Computed values

| formula | symmetry | functional | result |
|---|---|---|---|
| PrZn2Al2 | I4/mmm | r²SCAN | interband part of Im ε(ω) at a photon energy of 3 eV 17; interband part of Im ε(ω) at a photon energy of 5 eV 7.5 |
| ScAuGa5 | P4/mmm | r²SCAN | interband part of Im ε(ω) at a photon energy of 0.5 eV 80; interband part of Im ε(ω) at a photon energy of 0.75 eV 56; interband part of Im ε(ω) at a photon energy of 1 eV 46; interband part of Im ε(ω) at a photon energy of 1.25 eV 33; interband part of Im ε(ω) at a photon energy of 1.5 eV 29; interband part of Im ε(ω) at a photon energy of 2 eV 27 |
| cubic Ba2RhHfO6 | Fm-3m | r²SCAN | interband part of Im ε(ω) at a photon energy of 0.5 eV 0.90; interband part of Im ε(ω) at a photon energy of 0.75 eV 0.17; interband part of Im ε(ω) at a photon energy of 1 eV 0.04; interband part of Im ε(ω) at a photon energy of 1.25 eV 0.05; interband part of Im ε(ω) at a photon energy of 1.5 eV 0.17; interband part of Im ε(ω) at a photon energy of 2 eV 1.6 |
| orthorhombic Y2PdS | Cmcm | r²SCAN | interband part of Im ε(ω) at a photon energy of 0.5 eV 43; interband part of Im ε(ω) at a photon energy of 0.75 eV 32; interband part of Im ε(ω) at a photon energy of 1 eV 18; interband part of Im ε(ω) at a photon energy of 1.25 eV 11; interband part of Im ε(ω) at a photon energy of 1.5 eV 11; interband part of Im ε(ω) at a photon energy of 2 eV 12 |
| monoclinic Hf2Ti3C4 | C2/m | r²SCAN | interband part of Im ε(ω) at a photon energy of 0.5 eV 16; interband part of Im ε(ω) at a photon energy of 0.75 eV 15; interband part of Im ε(ω) at a photon energy of 1 eV 20; interband part of Im ε(ω) at a photon energy of 1.25 eV 22; interband part of Im ε(ω) at a photon energy of 1.5 eV 19; interband part of Im ε(ω) at a photon energy of 2 eV 15 |
| monoclinic SrPt2InSb | P21/m | r²SCAN | interband part of Im ε(ω) at a photon energy of 3 eV 7.3; interband part of Im ε(ω) at a photon energy of 5 eV 6.1 |
| cubic MgCu4Al | F-43m | r²SCAN | interband part of Im ε(ω) at a photon energy of 3 eV 12; interband part of Im ε(ω) at a photon energy of 5 eV 4.9 |
| monoclinic Ag2In6Sn | C2/m | r²SCAN | interband part of Im ε(ω) at a photon energy of 0.5 eV 138; interband part of Im ε(ω) at a photon energy of 0.75 eV 96; interband part of Im ε(ω) at a photon energy of 1 eV 75; interband part of Im ε(ω) at a photon energy of 1.25 eV 46; interband part of Im ε(ω) at a photon energy of 1.5 eV 31; interband part of Im ε(ω) at a photon energy of 2 eV 18 |
| Ca2SnSbN | P4/mmm | r²SCAN | interband part of Im ε(ω) at a photon energy of 3 eV 9.2; interband part of Im ε(ω) at a photon energy of 5 eV 8.0 |
| cubic CaLaInAl | F-43m | r²SCAN | interband part of Im ε(ω) at a photon energy of 0.5 eV 7.4; interband part of Im ε(ω) at a photon energy of 0.75 eV 16; interband part of Im ε(ω) at a photon energy of 1 eV 18; interband part of Im ε(ω) at a photon energy of 1.25 eV 24; interband part of Im ε(ω) at a photon energy of 1.5 eV 24; interband part of Im ε(ω) at a photon energy of 2 eV 31 |
| Nb3WMo | C2/m | r²SCAN | interband part of Im ε(ω) at a photon energy of 0.5 eV 82; interband part of Im ε(ω) at a photon energy of 0.75 eV 54; interband part of Im ε(ω) at a photon energy of 1 eV 38; interband part of Im ε(ω) at a photon energy of 1.25 eV 29; interband part of Im ε(ω) at a photon energy of 1.5 eV 27; interband part of Im ε(ω) at a photon energy of 2 eV 25 |
| tetragonal LaCuPO | P4/nmm | r²SCAN | interband part of Im ε(ω) at a photon energy of 3 eV 3.8; interband part of Im ε(ω) at a photon energy of 5 eV 5.0 |
| tetragonal Mg2CuIn | I4/mmm | r²SCAN | interband part of Im ε(ω) at a photon energy of 3 eV 7.2; interband part of Im ε(ω) at a photon energy of 5 eV 2.4 |
| tetragonal La2Ni4InSi3 | P-4m2 | r²SCAN | interband part of Im ε(ω) at a photon energy of 0.5 eV 77; interband part of Im ε(ω) at a photon energy of 0.75 eV 34; interband part of Im ε(ω) at a photon energy of 1 eV 21; interband part of Im ε(ω) at a photon energy of 1.25 eV 16; interband part of Im ε(ω) at a photon energy of 1.5 eV 15; interband part of Im ε(ω) at a photon energy of 2 eV 13 |
| monoclinic Pd2TeSe3 | C2/m | r2SCAN+rVV10 | interband part of Im ε(ω) at a photon energy of 0.5 eV 67; interband part of Im ε(ω) at a photon energy of 0.75 eV 60; interband part of Im ε(ω) at a photon energy of 1 eV 51; interband part of Im ε(ω) at a photon energy of 1.25 eV 42; interband part of Im ε(ω) at a photon energy of 1.5 eV 36; interband part of Im ε(ω) at a photon energy of 2 eV 27 |
| tetragonal Hf2NbAl | P4/mmm | r²SCAN | interband part of Im ε(ω) at a photon energy of 3 eV 15; interband part of Im ε(ω) at a photon energy of 5 eV 7.8 |